Computed values

Calculations on tetragonal EuZrO2Cl2 (space group No. 99) with r2SCAN yield a net moment of 1.16 μB/atom.
Calculations on CaMn$_{2}$PAs (space group No. 156) (external pressure of 8 GPa) with PBEsol yield a net moment of 0.06 μB/atom.